{"compound": "(110) MnCr2VTe6 surface", "space_group": "I41/amd", "method": "r2SCAN meta-GGA", "surface energy per unit area [J m⁻²]": 0.40}
{"compound": "(311) spinel CuFeCr4S8 surface", "method": "r2SCAN meta-GGA", "surface energy per unit area [J m⁻²]": 0.85}
{"compound": "(100) K3LiGe2Si2 surface", "space_group": "Pnma", "method": "r2SCAN meta-GGA", "remark": "perhaps lowered by a distortion", "surface energy per unit area [J m⁻²]": 0.39}
{"compound": "(110) Na2HgTe2 surface", "space_group": "I-42d", "method": "r2SCAN+rVV10", "surface energy per unit area [J m⁻²]": 0.28}